Calculated properties

Q: What does HSE06 (relaxed in HSE06) + transition-state theory with r²SCAN prefactors give for V_O defect in amorphous InGaZnO4 with a low density of 5.24 g/cm³ (168-atom sample no. 7) (remark: a learned potential made the glass; not checked against measurements; corrected for the glass's own relaxation; a lower path may be missing)?
A: The activation energy of the defect's diffusivity (charge +2, 100 to 400 °C) is 1.41 eV and the log10 of the diffusivity's Arrhenius prefactor in cm²/s (charge +2, 100 to 400 °C) is -0.2.

Task: estimate the r²SCAN on r²SCAN+rVV10 geometries result for a surface N atom (bonded to H and Si, and to Hf of the adsorbate; accepting an H bond from N; level with the adsorbate-free surface's top heavy atom) beside the adsorbed product of the step N-H* + Hf(NEtMe)4 → N-Hf(NEtMe)3* + HNEtMe on α-cristobalite SiO2(101) with 4.9 NH2 per nm² (coverage 0.61 per nm²) (remark: one of several forms of this termination; the surface is metastable, as it has a lower form; the product may have lower forms).
Answer: Bader charge of N (ground state) -1.80 e and Bader charge of N (with the core hole, counting its charge) -1.44 e

Q: What does RPBE give for Nb at the Σ13 (431)[-111] STGB in bcc Mo (one solute atom per 1.01 nm²) (remark: only its sign in r2SCAN was checked against measurements)?
A: The Rice-Wang change in the work of separation per solute atom (negative if embrittling) (solute at its most stable site on either fracture surface) is 0.13 eV.

Q: What does HSE06 give for an interstitial Ti atom (Ti_i) in m-hafnium oxide (charge +1, spin 1/2, about Ci symmetry, nucleus: O with 1 Ti at 2.05 Å and 3 Hf at 2.08 to 2.19 Å, 2.05 Å from the atom with the most spin, mean of 2 alike)?
A: The principal ¹⁷O hyperfine value (smallest in size) is -2.34 MHz, the principal ¹⁷O hyperfine value (middle in size) is 2.70 MHz, the principal ¹⁷O hyperfine value (largest in size) is 4.05 MHz and the core-polarization part of the isotropic ¹⁷O hyperfine coupling is 0.37 MHz.